Within PW91, Pt2GeSi in Pmc21 (+3% biaxial strain in the (001) plane) is found to have a theoretical band gap of 0.00 eV. Be3ZnO4 in Amm2 (+2.4% shear strain between [001] and [010]) was studied in RPBE, where its hole effective mass (harmonic mean over directions) equals 1.353 m0. trigonal Cd3 Mg1 O8 Sn4 in P3m1 was studied in CHGNet 0.3.0 (machine-learned potential) (remark: without LO-TO splitting), where its highest-frequency Γ mode without LO–TO splitting equals 445 cm^-1. cubic Er1 Pb1 Zn1 in F$\bar{4}$3m (+3% biaxial strain in the (001) plane, other dimensions held) was studied in SevenNet-l3i5 (machine-learned potential) (remark: not the ground state), where its strain energy equals 18.43 meV per atom and its mean in-plane stress (negative in compression) equals 3.675 GPa. monoclinic Hf1 N4 Sn1 Zn2 in Pc (at 8 GPa) was studied in PBE, where its atomic volume equals 13.1 Å³ per atom. Within PBEsol, hexagonal C6 Yb1 in P6$_3$/mmc (-0.75% biaxial strain in the (0001) plane) is found to have a density of states within about 0.4 eV of the Fermi energy of 0.333 states/eV per atom, a strain energy of 2.948 meV per atom and a mean in-plane stress (negative in compression) of -6.274 GPa. Within revPBE, rhombohedral Ca1 H6 Hf1 in R$\bar{3}$m is found to have a density of states within about 0.2 eV of the Fermi energy of 0.055 states/eV per atom. Within PBE, orthorhombic ordered WGe$_{0.5}$Si$_{1.5}$ in Amm2 (-1% uniaxial strain along [100]) is found to have a strain energy of 1.965 meV per atom and a uniaxial stress σ (positive in tension) of -4.341 GPa.